polar orthorhombic (Pca21) ZrO2 with Ce on 12.5% of the cation sites, clamped to the polar phase's (111) plane at 0% biaxial strain, in its own lowest orientation, one quasi-random Zr28Ce4O64 cell by HSE06 on r2SCAN+rVV10 geometries (remark: not checked against measurements) → top of the occupied states relative to that of the polar orthorhombic Pca2_1 film, anion-aligned 0.00 eV, conduction band minimum relative to that of the polar Pca21 film (aligned at the anions) 0.00 eV